* Al₂PtNi (Fm3̄m): EAM (force field) C11 82.62 GPa, C12 126.1 GPa, C44 45.32 GPa
* VMo2SiC4 (P3m1): SevenNet-l3i5 (machine-learned potential) (remark: doubtful: it relaxed to a cell whose proportions differ from the given one's by over 8%) C11 267.5 GPa, C12 162.0 GPa, C13 193.1 GPa, C33 304.2 GPa, C44 -25.58 GPa
* SnAuCu (F4̄3m): SevenNet-0 (machine-learned potential) C11 72.32 GPa, C12 83.64 GPa, C44 1.96 GPa
* AlNaI₄ (I4̄): PET-OMAD-S+D3(BJ) (machine-learned potential) C11 10.39 GPa, C12 6.20 GPa, C13 7.12 GPa, C33 8.52 GPa, C44 -1.65 GPa